| Crystal | Symmetry | Case | Functional | Remark | Result |
|---|---|---|---|---|---|
| otherwise H-covered 3C-SiC(001)-2×1 | - | reaction Si2H6(g) → SiH3* + SiH3* (dissociative adsorption) at the two atoms of one dimer (bare Si and bare Si), 1.52 nm² cell | r2SCAN+rVV10 | - | length after reaction of the shorter of the two Si-Si bonds formed 2.37 Å; length after reaction of the longer of the two Si-Si bonds formed 2.37 Å |
| Si-Ge bond breaking by NH2O⁻(aq) in SiGe modeled as a SiH3-GeH3 cluster | - | 3 further explicit waters, etchant at 1 mol/L, associative path | DLPNO-CCSD(T)/CBS//B3LYP-D4 plus ωB97M-V/SMD solvation | this method missed its lab check; the change with temperature is unreliable; ωB97M-V's barriers for Ge and SiGe are far above those from measured etch rates | log10(k_Eyring/s⁻¹) per bond at 80 °C with 1 mol/L etchant 4.4 |
| monoclinic ZrO2 | P21/c | Nb on Zr's site next to interstitial O, charge -2, spin 1/2, about C1 symmetry, nucleus: O with 1 Nb at 2.04 Å, 3 Zr at 2.14 to 2.85 Å and 1 O at 2.32 Å, 2.04 Å from the atom with the most spin | HSE06 | - | isotropic hyperfine parameter a for ¹⁷O 0.90 MHz; anisotropic part b of the ¹⁷O hyperfine interaction (A∥ = a_iso + 2b) -4.13 MHz; ¹⁷O CQ -2.01 MHz; η 0.41; spin-up minus spin-down electron count in the atom's Voronoi cell 0.024 electrons; integrated p spin density inside the atomic PAW sphere 0.006 electrons |
| HF-modified Ge(100) (1.6 HF nm⁻² added to the bare p(2×2) buckled-dimer surface) | - | recoil ejection of F from the surface, kick along the outward normal to the F atom, which has 1 F-Ge bond to the surface and is outermost, 1.28 nm² cell at 0 K | r2SCAN | Bader's method divides the host's own bonds unreliably | average Bader charge on the bonded Ge neighbours prior to recoil 0.63 e |
| Q³ α-cristobalite SiO2(101) surface (4.9 SiOH nm⁻²) | - | band of the Si-O stretch of OH bonded to Hf and Si (mixed with the torsion of OH bonded to Si; 2 modes per cell) at the reacting site before the step Hf-O-H* + TiCl4 → Hf-O-TiCl3* + HCl (earlier: HfCl4 binds at O-H and loses Cl as HCl, then H2O replaces the grafted group's Cl with OH, releasing HCl (three times)), 1.6 nm² cell | rev-vdW-DF2 | such values missed their lab check in r2SCAN+rVV10 | intensity-weighted harmonic frequency ΣI_iω_i/ΣI_i 821 cm^-1 |
| Mg-doped polar orthorhombic (Pca2_1) HfO2 with Mg on 3.12% of cation sites, compensating vacancies on 1.56% and uncompensated vacancies on 1.56% of the O sites | - | stress-free, one quasi-random Hf31MgO62 cell | HSE06 | not checked against measurements | average low-frequency dielectric constant at constant strain 20.7; mean high-frequency relative permittivity 4.49; εa at fixed strain (static, long axis) 18.1; constant-strain static dielectric constant, b-axis component 22.0; clamped static relative permittivity along the polar axis c 22.0 |
| ZrC | #225 | Fe impurity, rich limits set by the pure elements or spontaneous vacancies, ignoring other compounds | r2SCAN | not checked against measurements | equilibrium activation energy for diffusion by the interstitial mechanism, relative to its most stable site (Zr-rich limit) 2.40 eV; equilibrium activation energy for diffusion by the interstitial mechanism, relative to its most stable site (C-rich limit) 3.51 eV |
| the reaction CH3C(CH3)N* → CH3CCH3* + N* on Al-terminated Ni2Al3(10-11) | - | - | optB88-vdW//rev-vdW-DF2 | the same calculation in rev-vdW-DF2 missed its lab check | reaction barrier measured from the adsorbed reactant 0.75 eV |
| hexagonal InN (P63mc) with O substituting for 6.25% of the N atoms (2.0×10²¹ cm⁻³) | - | periodic array of neutral dopants, at the undoped r2SCAN lattice, no spin-orbit coupling | LAK on r2SCAN geometries | not checked against measurements | electron Fermi energy referenced to the conduction band edge 1.986 eV |
| ZrB2 | #191 | AlB2-type structure, in tension along [2-1-10], other stresses relaxed | r2SCAN | - | Young's modulus E in the linear elastic regime 541 GPa |
| wurtzite Al0.67Sc0.33N(0001) thin-film capacitor with its top and bottom Mo(110) electrodes shorted together | - | 8 cation planes thick, ordered alloy with zigzag chains of the rarer cation, bcc Mo strained to fit the film, single domain, with Mg in place of all the outermost cations at its top interface, polarized away from the top interface, at the interface that the polarization points away from | r2SCAN+rVV10 | not checked against measurements | d_int (last cation plane of the film to first plane of the electrode) 2.57 Å; rumpling of the electrode's first atomic plane 0.47 Å; area-normalized Bader charge of the adjacent half-electrode 6.43 e/nm²; mean QTAIM charge of the outermost N atoms in the film -1.77 e; maximum protrusion of film nitrogen beyond the film's outermost cations 1.17 Å |
| (100) surface of Si0.5Ge0.5 in the 2×1 reconstruction with one Cl at each end of every dimer | - | etch step (*Si)GeCl3 → *SiCl + GeCl2(g) (GeCl2 leaving; once the site has reacted with 2 HCl), at the Ge that starts bonded to Cl at 2.15, Cl at 2.15, Cl at 2.15 and Si at 2.43 Å, whose 2.15 Å bond breaks, whose 2.43 Å bond breaks, 1.22 nm² cell | r2SCAN+rVV10 | this method missed its lab check on desorption; includes the strain of a crowded layer; may include the relief of strain in an etched pit; one random arrangement of the alloy | energy of reaction to form the isolated products 0.27 eV; E_des of the gaseous product 0.39 eV |
| Ga-Y codoped zincblende AlN with 12.5% and 12.5% of the cations replaced, respectively | - | stress-free, one quasi-random Al36Ga6Y6N48 cell | r2SCAN+rVV10 | - | effective coordination of Al atoms 4.0; mean bond length around Al 1.904 Å; effective coordination of Y atoms 4.0; mean bond length around Y 2.196 Å; effective coordination of Ga atoms 4.0; mean bond length around Ga 1.962 Å |
| amorphous Ga-Zn-O with Ga:Zn = 1:2 | - | Ga atom (bonded to 4 O; 3.52 Å from the defect) at an O vacancy with one H 4.0 Å away (charge -1; as H on metal; the missing O was bonded to 1 Ga and 2 Zn; the metals nearest to the vacant site are Zn at 1.4 Å, Zn at 1.7 Å, Ga at 2.1 Å, Ga at 3.1 Å and Zn at 3.2 Å) | r2SCAN | not checked against measurements; a learned potential made the glass; metals trap two of the electrons, and in HSE06 such forms are almost never as stable as charge +1; without the cell's charged background, about 0.2 eV higher per unit of positive charge; with the core hole its sign may differ | Ga 1s XPS binding energy shift (initial-state approximation) referenced to the mean of all Ga sites in the defect-free film 0.20 eV; initial-state contribution to the Ga 1s binding energy shift, referenced to the same atom with no defect present 0.03 eV |
| gallium-doped Zn2SnO4 (P4122) with Ga substituting on 3.12% of Zn sites (7.7×10²⁰ cm⁻³) | - | periodic array of neutral dopants, site beside 6 O, at the undoped r2SCAN lattice, site symmetry 2, no spin-orbit coupling | TASK on r2SCAN geometries | not checked against measurements; another form is close in energy, and other methods may prefer it | electron Fermi energy referenced to the conduction band edge 0.890 eV |
| ZnEt2 adsorbed on GaAs(100)-(2×2), ending in As-S pairs | - | coverage 0.78 per nm², intact | ωB97M-V//r2SCAN+rVV10 | not checked against measurements; at best metastable, as a reacted form is lower in r2SCAN+rVV10 | E_ads (negative for stable adsorption) -0.88 eV |
| HCHO* → HCO* + H* on Si/Ti-terminated Ti5Si3(0001) | - | - | RPBE//rev-vdW-DF2 | the program warned about an electronic state | reaction barrier measured from the adsorbed reactant 0.98 eV; TS energy vs. gas-phase reactant -1.27 eV |
| diffusion of the pair of substitutional Cu and a vacancy on Ti sites along the Σ11 (113)[1-10] symmetric tilt grain boundary in rock-salt TiN | - | - | PBEsol | not checked against measurements | barrier height for diffusive migration along [1-10] 1.85 eV; barrier height for diffusive migration along [33-2] 2.34 eV; lowest-direction migration energy relative to bulk -1.14 eV; migration barrier in the easiest direction minus the bulk's, plus the segregation energy -3.31 eV |
| Pd in place of one Al atom 5.5 Å below the Al-terminated γ-TiAl(110) surface | - | indices of the four-atom cell | rev-vdW-DF2 | - | z(Pd) − z(top atoms of clean surface) -5.56 Å; off-site displacement of Pd 0.01 Å; closest palladium–aluminum contact distance 2.74 Å; closest palladium–titanium contact distance 2.84 Å; atoms-in-molecules (AIM) charge of palladium -1.92 e; maximum relaxation distance of any host atom 0.08 Å |
| uncovered (110) surface of TiO2 with the rutile structure | - | ordered monolayer of the amine C12H27N (R-NH2 → RNH2*, R = dodecyl), 3.49 molecules per nm², 2 per cell | rev-vdW-DF2 | this kind of calculation missed its lab check; sensitive to the slab's thickness; such tilts were far too large | average chain tilt angle with respect to the surface normal 56 deg |
| amorphous In-Ga oxide (In:Ga = 1:5) | - | Ga atom (with a share of the trapped electrons; neighbours O at 1.90, 1.92 and 1.98 Å; nearest metal Ga at 2.54 Å; 2.54 Å from the defect) at interstitial H (charge -1; as a hydroxyl; nearest metals Ga at 2.4 Å, Ga at 2.5 Å, Ga at 2.5 Å, Ga at 2.7 Å and Ga at 2.8 Å) | LAK ΔSCF on r2SCAN geometries | not checked against measurements; a learned potential made the glass; metals trap two of the electrons, and in HSE06 such forms are almost never as stable as charge +1; without the cell's charged background, about 0.2 eV higher per unit of positive charge | EB(Ga 2p) − ⟨EB(Ga 2p, defect-free film)⟩ -0.36 eV |
| β-Si3N4 | #176 | Tc substitutional on Si (Tc_Si), net spin 2 μB at charge -5 and 1 μB at charge -6 | HISS | an unsure charge correction; such values missed their lab check | photoluminescence linewidth at 0 K for recombination of a valence-band hole with the defect in charge state -6 0.55 eV |
| O vacancy holding one H in amorphous In-W oxide (In:W = 5:1) | - | mean over 3 sites with 4 In around the site, Fermi level at the conduction band minimum, against ½O2 and ½H2 | HSE06 | a learned potential made the glass; not checked against measurements; single trapped electrons weren't searched, and may be lower in hybrids | energy of formation for charge state +1 3.33 eV |
| In-O bond breaking by H2O in the water-solvated In(OH)F(H2O)-OIn(OH)2(H2O) cluster model of In2O3 | - | 3 further explicit waters, in pure water, hydrolysis | LC-ωPBE-D3(BJ)/SMD//B3LYP-D4 | this method missed its lab check; includes the metal's uptake of water; the metal may hold too few waters; forms with a further bridge, which can be much lower, were left out | relative Gibbs energy of the pre-reactive complex (25 °C, separated reactants as zero) -56.0 kJ/mol; ΔGTS relative to the free reactants for In–O bond scission at 25 °C -22.1 kJ/mol; relative Gibbs energy of the post-reaction complex (25 °C, separated reactants as zero) -28.8 kJ/mol |